Within r2SCAN+rVV10, aniline adsorbed on bare tetragonal SrTiO3(001), SrO-ended (coverage 0.83 per nm², intact) (remark: the real surface's reconstruction is left out) is found to have an energy cost of deforming the surface to its adsorbed geometry of 0.12 eV, a deformation energy of the adsorbate of 0.16 eV, an interaction energy of the deformed adsorbate and surface of -1.29 eV and an E_c^nl contribution to E_ads of -0.35 eV.
O2 on clean GaSb(110) (coverage 0.63 per nm², intact) was studied in r2SCAN+rVV10 (remark: a bond of the surface opens), where its energy cost of deforming the surface to its adsorbed geometry equals 2.20 eV, its deformation energy of the adsorbate equals 2.13 eV, its interaction energy of the deformed adsorbate and surface equals -5.78 eV, its E_c^nl contribution to E_ads equals -0.13 eV, its ΔZPVE upon adsorption equals 0.02 eV and its highest harmonic vibrational frequency of the adsorbate equals 684 1/cm.
TMGa/Ni(100) (clean surface) (coverage 1.04 per nm², intact) was studied in r2SCAN+rVV10 (remark: at best metastable, as a reacted form is lower in r2SCAN+rVV10), where its energy cost of deforming the surface to its adsorbed geometry equals 0.30 eV, its deformation energy of the adsorbate equals 1.16 eV, its interaction energy of the deformed adsorbate and surface equals -3.19 eV and its E_c^nl contribution to E_ads equals -0.55 eV.
MgCp2 adsorbed on bare Ta(110) (coverage 0.81 per nm², intact) was studied in r2SCAN+rVV10 (remark: partly dissociated, with a bond stretched by over 18%; at best metastable, as a reacted form is lower in r2SCAN+rVV10), where its energy cost of deforming the surface to its adsorbed geometry equals 0.96 eV, its deformation energy of the adsorbate equals 9.41 eV, its interaction energy of the deformed adsorbate and surface equals -14.56 eV and its E_c^nl contribution to E_ads equals -1.05 eV.
CH4 adsorbed on the clean Ru(10-10) surface (coverage 1.09 per nm², intact) was studied in r2SCAN+rVV10, where its energy cost of deforming the surface to its adsorbed geometry equals 0.02 eV, its deformation energy of the adsorbate equals 0.03 eV, its interaction energy of the deformed adsorbate and surface equals -0.41 eV, its E_c^nl contribution to E_ads equals -0.17 eV, its ΔZPVE upon adsorption equals 0.01 eV and its highest harmonic vibrational frequency of the adsorbate equals 3156 1/cm.
Within r2SCAN+rVV10, the Co(CO)3(NO) adsorption complex on fully NH-terminated TiN(111), the NH sitting in the following N layer positions (coverage 1.08 per nm², intact) (remark: an idealized termination) is found to have an energy cost of deforming the surface to its adsorbed geometry of 0.01 eV, a deformation energy of the adsorbate of 0.03 eV, an interaction energy of the deformed adsorbate and surface of -0.58 eV and an E_c^nl contribution to E_ads of -0.34 eV.
Within r2SCAN+rVV10, acetylacetone (enol) adsorbed on α-cristobalite SiO2(101) with 4.9 OCH3 per nm² (coverage 0.61 per nm², intact) (remark: distant slab atoms move, so it may depend on the cell's size) is found to have an energy cost of deforming the surface to its adsorbed geometry of 0.07 eV, a deformation energy of the adsorbate of 0.01 eV, an interaction energy of the deformed adsorbate and surface of -0.56 eV and an E_c^nl contribution to E_ads of -0.32 eV.
Within r2SCAN+rVV10, W(NtBu)2(NMe2)2 adsorbed on W(110), with half a layer of O in threefold hollows (2×1) (coverage 0.59 per nm², intact) is found to have an energy cost of deforming the surface to its adsorbed geometry of 0.61 eV, a deformation energy of the adsorbate of 1.87 eV, an interaction energy of the deformed adsorbate and surface of -4.65 eV and an E_c^nl contribution to E_ads of -1.45 eV.
Within r2SCAN+rVV10, O2 on hydroxylated monoclinic ZrO2(001) with 7.5 bridging OH per nm² (coverage 0.93 per nm², intact) is found to have an energy cost of deforming the surface to its adsorbed geometry of 0.01 eV, a deformation energy of the adsorbate of 0.00 eV, an interaction energy of the deformed adsorbate and surface of -0.23 eV, an E_c^nl contribution to E_ads of -0.13 eV, a ΔZPVE upon adsorption of 0.02 eV and a highest harmonic vibrational frequency of the adsorbate of 1610 1/cm.